[r2SCAN+rVV10] CsCuSiS3 (P2_1, #4): energy of formation = -0.91 eV/atom
[DFT (r2SCAN)] Pd5As (C2/m, #12): energy of formation = -0.27 eV/atom
[r2SCANh] Ca23PbW7PoO48 (P1, #1): energy of formation = -2.90 eV/atom
[DFT (r2SCAN)] germanium arsenide (GeAs) (C2/m, #12): energy of formation = -0.06 eV/atom
[r2SCAN+rVV10] OsC2O2I2 (P-1, #2): energy of formation = -0.60 eV/atom
[DFT (r2SCAN)] Cr3Be3C (Fd-3m): energy of formation = -0.10 eV/atom
[DFT (r2SCAN)] AgHfTi2Se6 (P-31m, #162): energy of formation = -1.21 eV/atom
[r2SCAN+rVV10] Rb3Na(TeO3)2 (P-3, #147): energy of formation = -1.64 eV/atom
[hybrid DFT (HSE06)] AlCrO3 (R32, #155): energy of formation = -2.73 eV/atom
[r2SCAN+rVV10] Pt12AlSn11Te12 (P1, #1): energy of formation = -0.57 eV/atom
[DFT (r2SCAN)] Li21Pd16H21 (Pmmm, #47): energy of formation = -0.40 eV/atom
[DFT (r2SCAN)] PdAl2 (Im-3m, #229): energy of formation = -0.53 eV/atom